First-principles data

| crystal | case | theory | remark | surface segregation energy from a substitutional site in bulk Cu, solute left at its as-cleaved site (negative if bound) [eV] |
|---|---|---|---|---|
| ruthenium at the Σ5 (001) twist grain boundary in face-centered cubic copper | one solute atom per 0.64 nm² | DFT (r2SCAN) | not checked against measurements | 0.58 |